crystal, space group, functional, result
Tm2Pd2In, P4/mbm, r²SCAN, zz component of the Pd electric-field-gradient tensor in its principal axis system 12.3 ×10²¹ V/m²; Pd quadrupolar asymmetry parameter η_Q 0.22; magnitude of e²qQ/h at the Pd site 196 MHz; Pd NQR frequency ν_NQR (highest line) 58.1 MHz; zz component of the In electric-field-gradient tensor in its principal axis system 9.91 ×10²¹ V/m²; In quadrupolar asymmetry parameter η_Q 0.00
ytterbium oxychloride, R-3m, r2SCAN+rVV10, zz component of the O electric-field-gradient tensor in its principal axis system -1.52 ×10²¹ V/m²; O quadrupolar asymmetry parameter η_Q 0.00; magnitude of e²qQ/h at the O site 0.940 MHz; O NQR frequency ν_NQR (highest line) 0.282 MHz; zz component of the Cl electric-field-gradient tensor in its principal axis system 2.03 ×10²¹ V/m²; Cl quadrupolar asymmetry parameter η_Q 0.00
Ba3Pt2O9, R-3c, r²SCAN, zz component of the Ba electric-field-gradient tensor in its principal axis system 3.45 ×10²¹ V/m²; Ba quadrupolar asymmetry parameter η_Q 0.73; magnitude of e²qQ/h at the Ba site 19.7 MHz; Ba NQR frequency ν_NQR (highest line) 10.7 MHz
Fe2V2O7, C2/m, r2SCAN+U, zz component of the Fe electric-field-gradient tensor in its principal axis system 18.4 ×10²¹ V/m²; Fe quadrupolar asymmetry parameter η_Q 0.25; zz component of the V electric-field-gradient tensor in its principal axis system 6.93 ×10²¹ V/m²; V quadrupolar asymmetry parameter η_Q 0.26; magnitude of e²qQ/h at the V site 8.72 MHz; V NQR frequency ν_NQR (highest line) 1.86 MHz
Li9V5Si2O16, P-1, r2SCAN+U, zz component of the Si electric-field-gradient tensor in its principal axis system 0.59 ×10²¹ V/m²; Si quadrupolar asymmetry parameter η_Q 0.60
Pt5ZnAl2, Cmmm, r²SCAN, zz component of the Zn electric-field-gradient tensor in its principal axis system 5.69 ×10²¹ V/m²; Zn quadrupolar asymmetry parameter η_Q 0.05; magnitude of e²qQ/h at the Zn site 16.8 MHz; Zn NQR frequency ν_NQR (highest line) 5.03 MHz; zz component of the Al electric-field-gradient tensor in its principal axis system 0.25 ×10²¹ V/m²; Al quadrupolar asymmetry parameter η_Q 0.35
La3In3Ga, C2/m, r²SCAN, zz component of the Ga electric-field-gradient tensor in its principal axis system 2.29 ×10²¹ V/m²; Ga quadrupolar asymmetry parameter η_Q 0.11; magnitude of e²qQ/h at the Ga site 9.49 MHz; Ga NQR frequency ν_NQR (highest line) 4.75 MHz
CaAu2Zn4, P4_2/mnm, r²SCAN, zz component of the Ca electric-field-gradient tensor in its principal axis system -1.29 ×10²¹ V/m²; Ca quadrupolar asymmetry parameter η_Q 0.46; magnitude of e²qQ/h at the Ca site 1.27 MHz; Ca NQR frequency ν_NQR (highest line) 0.267 MHz; zz component of the Zn electric-field-gradient tensor in its principal axis system 4.29 ×10²¹ V/m²; Zn quadrupolar asymmetry parameter η_Q 0.24
Zr4MoCu3, P4/mmm, r²SCAN, zz component of the Mo electric-field-gradient tensor in its principal axis system 8.21 ×10²¹ V/m²; Mo quadrupolar asymmetry parameter η_Q 0.00; magnitude of e²qQ/h at the Mo site 4.37 MHz; Mo NQR frequency ν_NQR (highest line) 1.31 MHz
LiTlTcF6, P-31c, r²SCAN, zz component of the Li electric-field-gradient tensor in its principal axis system -0.02 ×10²¹ V/m²; Li quadrupolar asymmetry parameter η_Q 0.00; magnitude of e²qQ/h at the Li site 0.019 MHz; Li NQR frequency ν_NQR (highest line) 0.010 MHz; zz component of the Tl electric-field-gradient tensor in its principal axis system -8.93 ×10²¹ V/m²; Tl quadrupolar asymmetry parameter η_Q 0.00
Li2MnSnCl6, R3, r2SCAN+U, zz component of the Mn electric-field-gradient tensor in its principal axis system 0.193 ×10²¹ V/m²; Mn quadrupolar asymmetry parameter η_Q 0.00; magnitude of e²qQ/h at the Mn site 1.54 MHz; Mn NQR frequency ν_NQR (highest line) 0.463 MHz; zz component of the Sn electric-field-gradient tensor in its principal axis system 1.42 ×10²¹ V/m²; Sn quadrupolar asymmetry parameter η_Q 0.02
Mn2AsTe2, R-3m, r2SCAN+rVV10, zz component of the Mn electric-field-gradient tensor in its principal axis system 0.18 ×10²¹ V/m²; Mn quadrupolar asymmetry parameter η_Q 0.00; magnitude of e²qQ/h at the Mn site 1.47 MHz; Mn NQR frequency ν_NQR (highest line) 0.441 MHz; zz component of the As electric-field-gradient tensor in its principal axis system 2.73 ×10²¹ V/m²; As quadrupolar asymmetry parameter η_Q 0.00
sodium cyanate, R3m, r²SCAN, zz component of the O electric-field-gradient tensor in its principal axis system 11.6 ×10²¹ V/m²; O quadrupolar asymmetry parameter η_Q 0.00; magnitude of e²qQ/h at the O site 7.15 MHz; O NQR frequency ν_NQR (highest line) 2.15 MHz; zz component of the N electric-field-gradient tensor in its principal axis system -0.99 ×10²¹ V/m²; N quadrupolar asymmetry parameter η_Q 0.00
Ni5Ga2Sn, I4/mmm, r²SCAN, zz component of the Ga electric-field-gradient tensor in its principal axis system -3.70 ×10²¹ V/m²; Ga quadrupolar asymmetry parameter η_Q 0.00; magnitude of e²qQ/h at the Ga site 15.3 MHz; Ga NQR frequency ν_NQR (highest line) 7.65 MHz; zz component of the Sn electric-field-gradient tensor in its principal axis system 2.11 ×10²¹ V/m²; Sn quadrupolar asymmetry parameter η_Q 0.00
Sc3Zr3MnAs2, P-62m, r²SCAN, zz component of the Sc electric-field-gradient tensor in its principal axis system -3.72 ×10²¹ V/m²; Sc quadrupolar asymmetry parameter η_Q 0.05; magnitude of e²qQ/h at the Sc site 19.8 MHz; Sc NQR frequency ν_NQR (highest line) 4.24 MHz; zz component of the Zr electric-field-gradient tensor in its principal axis system 2.82 ×10²¹ V/m²; Zr quadrupolar asymmetry parameter η_Q 0.06
MgNiCoF6, P-31c, r2SCAN+U, zz component of the F electric-field-gradient tensor in its principal axis system 7.64 ×10²¹ V/m²; F quadrupolar asymmetry parameter η_Q 1
Sc3TiGa4, Pmma, r²SCAN, zz component of the Ti electric-field-gradient tensor in its principal axis system 1.27 ×10²¹ V/m²; Ti quadrupolar asymmetry parameter η_Q 0.89; magnitude of e²qQ/h at the Ti site 7.57 MHz; Ti NQR frequency ν_NQR (highest line) 1.48 MHz
K2CuHgF6, I4/m, r2SCAN+U, zz component of the K electric-field-gradient tensor in its principal axis system -1.70 ×10²¹ V/m²; K quadrupolar asymmetry parameter η_Q 0.00; magnitude of e²qQ/h at the K site 2.48 MHz; K NQR frequency ν_NQR (highest line) 1.24 MHz; zz component of the Cu electric-field-gradient tensor in its principal axis system -21.7 ×10²¹ V/m²; Cu quadrupolar asymmetry parameter η_Q 0.00
Ba4ZnIr2O10, Cmc2_1, r²SCAN, zz component of the Zn electric-field-gradient tensor in its principal axis system -5.67 ×10²¹ V/m²; Zn quadrupolar asymmetry parameter η_Q 0.20; magnitude of e²qQ/h at the Zn site 16.7 MHz; Zn NQR frequency ν_NQR (highest line) 4.98 MHz
Sr2MgAg2Zn, Ibam, r²SCAN, zz component of the Sr electric-field-gradient tensor in its principal axis system 1.47 ×10²¹ V/m²; Sr quadrupolar asymmetry parameter η_Q 0.30; magnitude of e²qQ/h at the Sr site 10.8 MHz; Sr NQR frequency ν_NQR (highest line) 1.79 MHz; zz component of the Mg electric-field-gradient tensor in its principal axis system -0.36 ×10²¹ V/m²; Mg quadrupolar asymmetry parameter η_Q 0.73
Sr3In3Ga, C2/m, r²SCAN, zz component of the Ga electric-field-gradient tensor in its principal axis system 1.90 ×10²¹ V/m²; Ga quadrupolar asymmetry parameter η_Q 0.85; magnitude of e²qQ/h at the Ga site 7.87 MHz; Ga NQR frequency ν_NQR (highest line) 4.38 MHz
C6H14F2MoN2O4, C2/c, r2SCAN+rVV10, zz component of the N electric-field-gradient tensor in its principal axis system -6.21 ×10²¹ V/m²; N quadrupolar asymmetry parameter η_Q 0.07; magnitude of e²qQ/h at the N site 3.07 MHz; N NQR frequency ν_NQR (highest line) 2.36 MHz; zz component of the Mo electric-field-gradient tensor in its principal axis system -8.26 ×10²¹ V/m²; Mo quadrupolar asymmetry parameter η_Q 0.14
C16H12Cl2OS, P21, r2SCAN+rVV10, zz component of the O electric-field-gradient tensor in its principal axis system -16.9 ×10²¹ V/m²; O quadrupolar asymmetry parameter η_Q 0.07; magnitude of e²qQ/h at the O site 10.4 MHz; O NQR frequency ν_NQR (highest line) 3.13 MHz; zz component of the S electric-field-gradient tensor in its principal axis system -21.2 ×10²¹ V/m²; S quadrupolar asymmetry parameter η_Q 0.86
Ti5GaAs2, I4/mcm, r²SCAN, zz component of the Ga electric-field-gradient tensor in its principal axis system 4.59 ×10²¹ V/m²; Ga quadrupolar asymmetry parameter η_Q 0.00; magnitude of e²qQ/h at the Ga site 19.0 MHz; Ga NQR frequency ν_NQR (highest line) 9.49 MHz; zz component of the As electric-field-gradient tensor in its principal axis system 8.40 ×10²¹ V/m²; As quadrupolar asymmetry parameter η_Q 0.91
Pb2HgO2Br2, C2/m, r2SCAN+rVV10, zz component of the Br electric-field-gradient tensor in its principal axis system 4.33 ×10²¹ V/m²; Br quadrupolar asymmetry parameter η_Q 0.50; magnitude of e²qQ/h at the Br site 32.3 MHz; Br NQR frequency ν_NQR (highest line) 16.8 MHz
Ba2Au3Zn6, P-62m, r²SCAN, zz component of the Ba electric-field-gradient tensor in its principal axis system 2.01 ×10²¹ V/m²; Ba quadrupolar asymmetry parameter η_Q 0.00; magnitude of e²qQ/h at the Ba site 11.5 MHz; Ba NQR frequency ν_NQR (highest line) 5.74 MHz
SrRu2Al2B, P4/mmm, r²SCAN, zz component of the Sr electric-field-gradient tensor in its principal axis system -6.61 ×10²¹ V/m²; Sr quadrupolar asymmetry parameter η_Q 0.00; magnitude of e²qQ/h at the Sr site 48.8 MHz; Sr NQR frequency ν_NQR (highest line) 8.13 MHz; zz component of the Ru electric-field-gradient tensor in its principal axis system 7.79 ×10²¹ V/m²; Ru quadrupolar asymmetry parameter η_Q 0.60
Li4GaRhO6, C2, r²SCAN, zz component of the Ga electric-field-gradient tensor in its principal axis system 0.82 ×10²¹ V/m²; Ga quadrupolar asymmetry parameter η_Q 0.44; magnitude of e²qQ/h at the Ga site 3.39 MHz; Ga NQR frequency ν_NQR (highest line) 1.75 MHz; zz component of the Rh electric-field-gradient tensor in its principal axis system -5.06 ×10²¹ V/m²; Rh quadrupolar asymmetry parameter η_Q 0.33
Ba3GaS4Br, Pnma, r2SCAN+rVV10, zz component of the Ga electric-field-gradient tensor in its principal axis system -2.79 ×10²¹ V/m²; Ga quadrupolar asymmetry parameter η_Q 0.20; magnitude of e²qQ/h at the Ga site 11.5 MHz; Ga NQR frequency ν_NQR (highest line) 5.81 MHz; zz component of the Br electric-field-gradient tensor in its principal axis system 4.41 ×10²¹ V/m²; Br quadrupolar asymmetry parameter η_Q 0.86
Sc2MgPd4Ga, R-3m, r²SCAN, zz component of the Sc electric-field-gradient tensor in its principal axis system 0.12 ×10²¹ V/m²; Sc quadrupolar asymmetry parameter η_Q 0.00; magnitude of e²qQ/h at the Sc site 0.634 MHz; Sc NQR frequency ν_NQR (highest line) 0.136 MHz; zz component of the Mg electric-field-gradient tensor in its principal axis system 0.06 ×10²¹ V/m²; Mg quadrupolar asymmetry parameter η_Q 0.00
ordered Ag3Ga0.5Al0.5, R-3, r²SCAN, zz component of the Al electric-field-gradient tensor in its principal axis system 2.72 ×10²¹ V/m²; Al quadrupolar asymmetry parameter η_Q 0.00; magnitude of e²qQ/h at the Al site 9.62 MHz; Al NQR frequency ν_NQR (highest line) 2.89 MHz
Sc2TaRh3, Cmmm, r²SCAN, zz component of the Sc electric-field-gradient tensor in its principal axis system 1.56 ×10²¹ V/m²; Sc quadrupolar asymmetry parameter η_Q 0.60; magnitude of e²qQ/h at the Sc site 8.31 MHz; Sc NQR frequency ν_NQR (highest line) 1.71 MHz; zz component of the Ta electric-field-gradient tensor in its principal axis system 5.86 ×10²¹ V/m²; Ta quadrupolar asymmetry parameter η_Q 0.24